DFT results

Task: estimate the r2SCAN result for N3 Sc2 Ti1 (space group I4/mmm).
Answer: r2SCAN electron-phonon resistivity at room temperature in the lowest-resistivity direction, including any SOC correction 14.79 μΩ-cm